DFT results

According to r²SCAN, monoclinic Ca2MgMoO6 (C2/m, no. 12) has an electron mass (along b) of 0.94 m_e, an electron mass (at 4° from c) of 1.5 m_e and an electron mass (at 4° from the normal to the bc plane) of 12 m_e.